crystal	symmetry	system	functional	result
Mo4Ir2PtAg	Pmm2, no. 25	-	r2SCAN-L	DOS within ~0.2 eV of EF 0.586 states/eV per atom
BaPbSnBiO6	F-43m	-	WC	DOS within ~0.2 eV of EF 0.113 states/eV per atom
kotulskite (PdTe)	P63/mmc, no. 194	-	DFT-PBEsol	DOS within ~0.2 eV of EF 0.508 states/eV per atom; mean Fermi speed 5.910 10⁵ m/s; isotropic shear modulus μ (Hill approximation) 23.76 GPa; isotropic Young's modulus in the Voigt–Reuss–Hill (VRH) scheme 66.75 GPa; elastic modulus C11 152.5 GPa; elastic modulus C12 114.9 GPa
La4GeAsTe2	P2/m, no. 10	-	r2SCAN+rVV10	DOS within ~0.2 eV of EF 0.318 states/eV per atom
Mn2AgAl3	P4/mmm	-4.5% uniaxial strain along [001]	PBEsol+SOC	DOS within ~0.2 eV of EF 0.583 states/eV per atom; max. atomic spin moment ms 1.900 μ_B; maximum absolute site-resolved orbital moment m_orb 0.032 μ_B
Ta2Co2Ag	P4/mbm, no. 127	-	DFT-r2SCAN	DOS within ~0.2 eV of EF 0.670 states/eV per atom; isotropic shear modulus μ (Hill approximation) 85.12 GPa; isotropic Young's modulus in the Voigt–Reuss–Hill (VRH) scheme 224.8 GPa; elastic modulus C11 284.7 GPa; elastic modulus C12 165.3 GPa; elastic modulus C13 156.6 GPa
In2AlP3	C2/m, no. 12	+0.75% biaxial strain in the (001) plane	DFT-r2SCAN	DOS within ~0.2 eV of EF 0.303 states/eV per atom; total energy per atom referenced to zero strain 0.807 meV atom⁻¹; average in-plane normal stress (+ tensile, − compressive) 0.836 GPa
TiMoN	I41md, no. 109	-	DFT-r2SCAN	DOS within ~0.2 eV of EF 0.692 states/eV per atom
Ag6CdGa	P4/mmm, no. 123	on the lattice of Ag6ZnGa	DFT-HSE06	DOS within ~0.2 eV of EF 0.279 states/eV per atom
Ti4CoAl3	Cm, no. 8	+1% biaxial strain in the (001) plane, other dimensions held	DFT-HSE06	DOS within ~0.2 eV of EF 0.520 states/eV per atom; total energy per atom referenced to zero strain 2.830 meV atom⁻¹; average in-plane normal stress (+ tensile, − compressive) 2.883 GPa
LaHgPb	P63mc, no. 186	-	AM05	DOS within ~0.2 eV of EF 0.614 states/eV per atom
Co6RhNi	Pmm2, no. 25	-	DFT-r2SCAN	DOS within ~0.2 eV of EF 0.802 states/eV per atom; spin polarisation of the electronic states near the Fermi level -60.44 %; max. atomic spin moment ms 1.910 μ_B
NbAl6	C2/m, no. 12	-1.6% uniaxial strain along [001]	DFT-HSE06	DOS within ~0.2 eV of EF 0.334 states/eV per atom; total energy per atom referenced to zero strain 2.370 meV atom⁻¹; σ (uniaxial, tension positive) -2.715 GPa
Au3Cd4	I4/mmm, no. 139	on the lattice of Au3Ag4	DFT (LDA)	DOS within ~0.2 eV of EF 0.250 states/eV per atom
Hf2CAs	P63/mmc	-	WC	DOS within ~0.2 eV of EF 0.501 states/eV per atom
AlCo3	Pm-3m, no. 221	-	SCAN	DOS within ~0.2 eV of EF 0.412 states/eV per atom; mean Fermi speed 3.173 10⁵ m/s; spin polarisation of the electronic states near the Fermi level -19.05 %; max. atomic spin moment ms 1.514 μ_B